When a Ge-on-Si substitution in cubic cobalt disilicide in Fm-3m, cubic is calculated with DFT-r2SCAN (remark: not checked against measurements), the formation energy relative to that of Ge's most stable site (extreme Co-rich limit, where a native defect costs no energy) is 0.00 eV, the formation energy relative to that of Ge's most stable site (extreme Si-rich limit, where a native defect costs no energy) is 0.22 eV and the formation energy relative to that of Ge's most stable site (chemical potentials midway between their two extremes) is 0.00 eV. When Ge on Si's site in TiSi in Pnma is calculated with DFT-r2SCAN (remark: not checked against measurements), the formation energy relative to that of Ge's most stable site (extreme Ti-rich limit, where a native defect costs no energy) is 0.00 eV, the formation energy relative to that of Ge's most stable site (extreme Si-rich limit, where a native defect costs no energy) is 0.16 eV and the formation energy relative to that of Ge's most stable site (chemical potentials midway between their two extremes) is 0.00 eV. When Ge on Sc's site in Al3Sc in Pm-3m is calculated with DFT-PBEsol (remark: not checked against measurements), the formation energy relative to that of Ge's most stable site (extreme Al-rich limit, where a native defect costs no energy) is 0.29 eV, the formation energy relative to that of Ge's most stable site (extreme Sc-rich limit, where a native defect costs no energy) is 3.67 eV and the formation energy relative to that of Ge's most stable site (chemical potentials midway between their two extremes) is 1.98 eV. We ran DFT-PBEsol on a Ge-on-Ni substitution in cubic nickel disilicide in Fm-3m, cubic (remark: not checked against measurements; the real crystal may never be dilute in its defects) and found that its formation energy relative to that of Ge's most stable site (extreme Ni-rich limit, where a native defect costs no energy) is 2.62 eV, its formation energy relative to that of Ge's most stable site (extreme Si-rich limit, where a native defect costs no energy) is 0.49 eV and its formation energy relative to that of Ge's most stable site (chemical potentials midway between their two extremes) is 1.56 eV. When a Ge-on-Si substitution in cubic ruthenium monosilicide in Pm-3m, cubic is calculated with DFT-PBEsol (remark: not checked against measurements), the formation energy relative to that of Ge's most stable site (extreme Ru-rich limit, where a native defect costs no energy) is 0.00 eV, the formation energy relative to that of Ge's most stable site (extreme Si-rich limit, where a native defect costs no energy) is 0.00 eV and the formation energy relative to that of Ge's most stable site (chemical potentials midway between their two extremes) is 0.00 eV. We ran DFT-r2SCAN on a Ge-on-Zr substitution in orthorhombic zirconium disilicide in Cmcm, orthorhombic (remark: not checked against measurements) and found that its formation energy relative to that of Ge's most stable site (extreme Zr-rich limit, where a native defect costs no energy) is 4.89 eV, its formation energy relative to that of Ge's most stable site (extreme Si-rich limit, where a native defect costs no energy) is 0.19 eV and its formation energy relative to that of Ge's most stable site (chemical potentials midway between their two extremes) is 2.54 eV. We ran DFT-r2SCAN on a Ge-on-Co substitution in cubic cobalt monosilicide in P213, cubic (remark: not checked against measurements; may not be converged with the cell's size) and found that its formation energy relative to that of Ge's most stable site (extreme Co-rich limit, where a native defect costs no energy) is 4.83 eV, its formation energy relative to that of Ge's most stable site (extreme Si-rich limit, where a native defect costs no energy) is 1.47 eV and its formation energy relative to that of Ge's most stable site (chemical potentials midway between their two extremes) is 3.15 eV. When a Ge-on-vanadium substitution in hexagonal vanadium disilicide in P6222, hexagonal is calculated with DFT-PBEsol (remark: not checked against measurements), the formation energy relative to that of Ge's most stable site (extreme V-rich limit, where a native defect costs no energy) is 5.40 eV, the formation energy relative to that of Ge's most stable site (extreme Si-rich limit, where a native defect costs no energy) is 0.09 eV and the formation energy relative to that of Ge's most stable site (chemical potentials midway between their two extremes) is 2.75 eV. When a Ge-on-Si substitution in orthorhombic nickel monosilicide in Pnma, orthorhombic is calculated with DFT-r2SCAN (remark: not checked against measurements), the formation energy relative to that of Ge's most stable site (extreme Ni-rich limit, where a native defect costs no energy) is 0.00 eV, the formation energy relative to that of Ge's most stable site (extreme Si-rich limit, where a native defect costs no energy) is 0.00 eV and the formation energy relative to that of Ge's most stable site (chemical potentials midway between their two extremes) is 0.00 eV. We ran DFT-PBEsol on a Ge-on-Al substitution in tetragonal copper dialuminide in I4/mcm, tetragonal (remark: not checked against measurements) and found that its formation energy relative to that of Ge's most stable site (extreme Cu-rich limit, where a native defect costs no energy) is 0.00 eV, its formation energy relative to that of Ge's most stable site (extreme Al-rich limit, where a native defect costs no energy) is 0.08 eV and its formation energy relative to that of Ge's most stable site (chemical potentials midway between their two extremes) is 0.00 eV. When Ge on Ni's site in Ni2Si in Pnma (the 4c Ni site whose nearest neighbor is Si at 2.29 Å) is calculated with RPBE (remark: not checked against measurements), the formation energy relative to that of Ge's most stable site (extreme Ni-rich limit, where a native defect costs no energy) is 3.22 eV, the formation energy relative to that of Ge's most stable site (extreme Si-rich limit, where a native defect costs no energy) is 0.16 eV and the formation energy relative to that of Ge's most stable site (chemical potentials midway between their two extremes) is 1.69 eV. We ran DFT-PBEsol on a Ge-on-Ti substitution in orthorhombic titanium disilicide in Fddd, orthorhombic (lattice parameters ordered a < b < c) (remark: not checked against measurements) and found that its formation energy relative to that of Ge's most stable site (extreme Ti-rich limit, where a native defect costs no energy) is 5.26 eV, its formation energy relative to that of Ge's most stable site (extreme Si-rich limit, where a native defect costs no energy) is 0.00 eV and its formation energy relative to that of Ge's most stable site (chemical potentials midway between their two extremes) is 2.61 eV.